DFT results

Crystal; Space group; Case; Theory; Remark; Formation energy [eV per atom]
B4SbAs3; P-43m; -; GGA-PBEsol; -; 0.12
TaCrC2; R-3m; magnetic ordering: ferromagnetic; GGA-PBEsol; -; -0.24
B2 WTa; -; -; GGA-PBEsol; -; -0.10
LiNiSn2O6; C2/c; -; PBE+U; -; -1.73
B4NPAs2; P-42m; -; PET-OMat-S (machine-learned potential); -; 0.00
Mo3SnS5Se3; P3m1; -; PBE+D3(BJ); -; -0.64
Ga8Se5S3; P3m1; -; r²SCAN+D3(BJ); doubtful: it includes the strain energy of another functional's geometry; -0.73
ZnSiN2; R3m; -; PBE+D3; doubtful: it includes the strain energy of another functional's geometry; -0.58
RbBiO2; C2/c; -; GGA-PBE; -; -1.34
Al3Cu2; P-3m1; -; BLYP; doubtful: it includes the strain energy of another functional's geometry; -0.15
AlMg14Sb; P-6m2; -; SCAN; doubtful: it includes the strain energy of another functional's geometry; -0.03
In6BAs7; R3m; -; PBEsol+D3; -; -0.04